First-principles data

Q: What does r²SCAN+rVV10 give for cubic CuK2IO6 (space group #225)?
A: The net moment is 0.20 μB/atom.

Q: What does r2SCAN give for Ag2VO4 (space group P-1)?
A: The net moment is 0.00 μB/atom.

Q: What does HSEsol give for Cs2NaSbCl6 double perovskite (space group Fm-3m)?
A: The net moment is 0.00 μB/atom.

Q: What does r2SCAN give for tetragonal Re4W4V (space group #139)?
A: The net moment is 0.00 μB/atom.

Q: What does r²SCAN+U give for tetragonal FeCuYBaO5 (space group #99)?
A: The net moment is 0.00 μB/atom.

Q: What does PBE give for monoclinic ordered Na1.5Li0.5PtS3 (space group #12)?
A: The net moment is 0.00 μB/atom.

Task: estimate the PBE result for Ba2Y2S5 (space group C2/m).
Answer: net moment 0.00 μB/atom

Task: estimate the HSE06 result for cubic potassium hexafluorotantalate (space group #225).
Answer: net moment 0.00 μB/atom

Q: What does r²SCAN+U give for rhombohedral BaFe2P2O8 (space group #148)?
A: The net moment is 0.00 μB/atom.

Q: What does r²SCAN+U give for orthorhombic lanthanum chromium oxide (space group #62)?
A: The net moment is 0.00 μB/atom.

Task: estimate the r2SCAN result for trigonal BaMgS2O8 (space group #147).
Answer: net moment 0.00 μB/atom

Q: What does r²SCAN+D4 give for monoclinic AuSbCl7 (space group #5)?
A: The net moment is 0.00 μB/atom.

Q: What does r2SCAN give for NaY(CO3)2 (space group P-6c2)?
A: The net moment is 0.00 μB/atom.

Task: estimate the HSE06 result for rhombohedral thallium bismuth selenide (space group #166).
Answer: net moment 0.00 μB/atom

Q: What does r²SCAN+U give for monoclinic ScFeSi2O7 (space group #5)?
A: The net moment is 0.00 μB/atom.

Q: What does r2SCAN give for tetragonal Th2MnGeO3 (space group #129)?
A: The net moment is 0.00 μB/atom.

Task: estimate the PBE result for Rb2ZnSiO4 (space group Pc).
Answer: net moment 0.00 μB/atom

Task: estimate the r²SCAN+U result for orthorhombic VCrMgO4 (space group #74).
Answer: net moment 0.14 μB/atom

Task: estimate the r2SCAN result for tetragonal Sn6Ir7Dy4 (space group #107) (remark: 4f moments left out).
Answer: net moment 0.00 μB/atom

Task: estimate the PBE result for cubic CeCs2F6 (space group #225).
Answer: net moment 0.00 μB/atom

Task: estimate the r²SCAN+rVV10 result for CsRbCr2Br6 (space group Pc).
Answer: net moment 0.00 μB/atom

Task: estimate the HSE06 result for tetragonal bismuth oxide fluoride (space group #87).
Answer: net moment 0.00 μB/atom

Task: estimate the r²SCAN+U result for monoclinic Co3NiCuO8 (space group #8).
Answer: net moment 0.00 μB/atom

Q: What does r2SCAN give for PtGa2WO6 (space group Cmmm)?
A: The net moment is 0.00 μB/atom.

Q: What does r2SCAN give for orthorhombic Gd3O3N (space group #63)?
A: The net moment is 1.00 μB/atom.

Task: estimate the PBE result for TaVOs4Ga2 (space group P4/mmm).
Answer: net moment 0.00 μB/atom

Q: What does vdW-DF-cx give for rhombohedral thallium monotelluride (space group #160)?
A: The net moment is 0.00 μB/atom.

Task: estimate the r²SCAN+rVV10 result for tetragonal Ag2RaS2 (space group #141).
Answer: net moment 0.00 μB/atom

Q: What does optB86b-vdW give for 1T-zirconium diselenide?
A: The net moment is 0.00 μB/atom.

Q: What does PBE give for tetragonal Al2Sm2SrO7 (space group #139) (remark: 4f moments left out)?
A: The net moment is 0.00 μB/atom.

Task: estimate the PBE result for triclinic ferric bromide (space group #1).
Answer: net moment 0.62 μB/atom

Q: What does r²SCAN+U give for K3W4O13 (space group I4/mmm)?
A: The net moment is 0.00 μB/atom.